Calculations on Ta4Sr4BaO15 (space group P3m1) with DFT-PBEsol yield an average volume per atom of 13 A^3/atom.
With DFT-PBEsol, we obtain for a neutral Sc vacancy (VSc) in Rh2ScSi (space group I4/mmm) (32 atoms per supercell) a density of states N(E) averaged over approximately EF ± 0.4 eV of 0.337 states/eV per atom.
With DFT-PBEsol, we obtain for the (110) surface of Hf3Fe2Cu (space group P4/mmm) (6.6 Å film) an electron work function of 4.2 eV.
With DFT-r2SCAN, we obtain for neutral antisite Sb on the Pt sublattice (SbPt) in Pt3Ca2Sb (space group R-3m) (24 atoms per supercell) a density of states N(E) averaged over approximately EF ± 0.4 eV of 0.375 states/eV per atom.
Calculations on a (10-10) film of BaSr (about 11 Å thick, with Eu for the outermost Ba) with LDA+U yield an electron work function of 2.7 eV.
With DFT-r2SCAN, we obtain for the (010) surface of BaHOBr (space group Pnma) (6.5 Å film) an electron affinity of 1.2 eV.
With DFT-HSE06, we obtain for a Pb atom occupying a Ge lattice site (PbGe) in GeSb4Se4 (space group P-3m1) (1/4 substitution) (remark: doubtful: it includes the strain energy of another functional's geometry) a substitutional energy of -0.7 eV.
With AM05, we obtain for Mn2CoGa (space group F-43m) a density of states N(E) averaged over approximately EF ± 0.4 eV of 1.067 states/eV per atom, a spin polarisation near the Fermi level of -27.38 % and a maximum site-projected spin moment of 3.122 μ_B.